Calculated properties

DFT-r2SCAN predicts that an extra O atom in amorphous Hf41Si11N48 (mean over cells, most stable site half filled in equilibrium with ideal triplet O2 gas) (remark: not checked against measurements; a most stable site has a host atom moved to another place, and a lower one may have been missed; a learned potential made the glass) has a base-10 logarithm of the gas pressure in bar at 25 °C of -175.2, a base-10 logarithm of the gas pressure in bar at 100 °C of -138.1 and a base-10 logarithm of the gas pressure in bar at 400 °C of -72.5.